First-principles data

- monoclinic CaZnTi2O6 (C2/c): r²SCAN 44 component of the elastic stiffness tensor in Voigt notation 40.4 GPa, 55 component of the elastic stiffness tensor in Voigt notation 45.9 GPa, 66 component of the elastic stiffness tensor in Voigt notation 30.3 GPa, 15 component of the elastic stiffness tensor in Voigt notation -21.5 GPa, 25 component of the elastic stiffness tensor in Voigt notation 2.8 GPa, 35 component of the elastic stiffness tensor in Voigt notation 8.8 GPa
- MnRu3Al4 (I4/mmm): r²SCAN average QTAIM atomic volume of Mn 13.8 Å³, average QTAIM atomic volume of Ru 23.6 Å³, average QTAIM atomic volume of Al 5.7 Å³
- NaLiOsBr6 (P-31c): r2SCAN+rVV10 cell volume per atom 26.5 A^3/atom
- monoclinic RhAl4 (C2/c): r²SCAN formation energy -0.50 eV per atom
- tetragonal LaNi2GeAs (P4/nmm): r²SCAN La 5d orbital occupancy per atom 2.3, La 4f orbital occupancy per atom 0.2, EF-referenced center of mass of the occupied La 4f partial DOS -1.94 eV, Ni 3d orbital occupancy per atom 8.9, EF-referenced center of mass of the occupied Ni 3d partial DOS -1.97 eV, Ge 4s orbital occupancy per atom 1.4
- orthorhombic Cs3VCl6·4H2O (Immm): HSE06 computed energy gap 3.56 eV
- monoclinic C6H2F4 (tetrafluorobenzene) (C2/c): HSE06 computed Eg^dir 4.85 eV, computed E_gap with SO coupling 4.85 eV
- rhombohedral SnBiAs2 (R3m): r2SCAN+rVV10 absorption cross section per particle volume (C_abs/V) for a small sphere immersed in water, 400 to 700 nm 9.2 μm²/μm³, absorption cross section per particle volume (C_abs/V) for a small sphere immersed in water, 700 to 1350 nm 4.7 μm²/μm³
- monoclinic CaMnF4 (C2/c): r2SCAN+U G 33.6 GPa, E-modulus 87.2 GPa, Poisson's ratio σ 0.30, mass per unit volume 3.62 g/cm³, inverse volume compressibility 70.1 GPa, elastic anisotropy index Aᵁ 0.42
- monoclinic Ra(OH)2·H2O (P21/m): HSE06 computed Eg^dir 5.64 eV, computed E_gap with SO coupling 5.58 eV, computed direct band gap with SOC 5.59 eV
- CsYGeI6 (P312): r2SCAN+rVV10 shifted to the HSE06 gap ordinary refractive index at 589 nm 2.21, real part of the refractive index for E ∥ c at 589 nm 2.12
- rhombohedral Y3MoO6 (R-3): HSE06 computed Eg^dir 3.29 eV
- rhombohedral Am6ReO12 (R-3): HSE06 computed energy gap 0.76 eV
- monoclinic C4H6O4 (P21/c): r2SCAN+SOC SOC-induced valence-band spin splitting 0.00 meV, valence-band spin-splitting coefficient α 0.00 eV Å, spin-orbit-induced spin splitting in the conduction band 0.00 meV, conduction-band spin-splitting constant α 0.00 eV Å
- FeF2·2H2O (C2/m): r2SCAN+U+rVV10 average Fe Bader charge 1.59 e, average O Bader charge -1.27 e, average H Bader charge 0.65 e, average F Bader charge -0.81 e
- tetragonal Rb2SrNp2O7 (I4/mmm): r2SCAN+U Np-site μ_spin magnitude (incl. SOC) 1.63 Bohr magnetons
- monoclinic ScCu3Zn9 (C2/m): r²SCAN Sc 3d orbital occupancy per atom 2.3, EF-referenced center of mass of the occupied Sc 3d partial DOS -1.57 eV, Cu 3d orbital occupancy per atom 9.8, EF-referenced center of mass of the occupied Cu 3d partial DOS -3.46 eV, Zn 3d orbital occupancy per atom 10, EF-referenced center of mass of the occupied Zn 3d partial DOS -7.63 eV
- monoclinic Mg8IrCu2 (C2/m): r²SCAN wavelength of the reflectance dip 620 nm, reflectivity at the dip wavelength 65 %
- monoclinic Ca5Au5Zn2 (C2/m): r²SCAN average Ca Bader charge 1.41 e, average Au Bader charge -1.36 e, average Zn Bader charge -0.12 e
- orthorhombic Rh6AuGa5 (Cmmm): r²SCAN interband ε2 at 3 eV 14, interband ε2 at 5 eV 5.4
- tetragonal Bi2O2S (bismuth oxysulphide) (I4/mmm): r²SCAN nearest-neighbour Bi–O distance 2.30 Å, nearest-neighbour Bi–S distance 3.22 Å
- Y2Cu16Zn (R3m): r²SCAN Y 4d orbital occupancy per atom 2.2, EF-referenced center of mass of the occupied Y 4d partial DOS -2.83 eV, Cu 3d orbital occupancy per atom 9.8, EF-referenced center of mass of the occupied Cu 3d partial DOS -3.18 eV, Zn 3d orbital occupancy per atom 10, EF-referenced center of mass of the occupied Zn 3d partial DOS -7.66 eV
- monoclinic Sr3Ga2Al4 (C2/m): r²SCAN nearest-neighbour Ga–Al distance 2.63 Å, nearest-neighbour Sr–Al distance 3.22 Å
- monoclinic FrLa(CO3)2 (C2/c): r²SCAN computed Eg^dir 4.76 eV, computed E_gap with SO coupling 4.76 eV, computed direct band gap with SOC 4.76 eV
- tetragonal La2AuO4 (I4/mmm): r²SCAN visible light transmission (VLT) through a 10 nm film 97 %, width of the hyperbolic region 1.64 eV, avg. Im ε_inter for λ from 800 to 2500 nm 0.00
- orthorhombic BaRhPt (Imma): r²SCAN computed E_gap with SO coupling 0.00 eV
- monoclinic Y2PdGa (P21/m): r²SCAN interband ε2 at 3 eV 5.8, interband ε2 at 5 eV 7.3
- tetragonal Ba5Ga2Ge (I4/mcm): r²SCAN Ge 4s orbital occupancy per atom 1.8, EF-referenced center of mass of the occupied Ge 4s partial DOS -7.22 eV, Ge 4p orbital occupancy per atom 4.3, EF-referenced center of mass of the occupied Ge 4p partial DOS -1.02 eV
- cubic Fr2TlEuF6 (Fm-3m): r²SCAN energy above the hull (EAH) 0.0 meV/atom, mass per unit volume 6.51 g/cm³, formation energy per atom including spin-orbit coupling -3.097 eV per atom
- monoclinic SrPd2In2 (C2/m): r²SCAN reflectivity (450 nm) 49 %, reflectivity (550 nm) 64 %, reflectivity (633 nm) 69 %, reflectivity (650 nm) 69 %
- cubic MgPd2In (Fm-3m): r²SCAN 11 component of the elastic stiffness tensor in Voigt notation 141 GPa, 12 component of the elastic stiffness tensor in Voigt notation 114 GPa, 44 component of the elastic stiffness tensor in Voigt notation 67.9 GPa
- CeNp3O8 (Cmmm): r2SCAN+U cell volume per atom 13.4 A^3/atom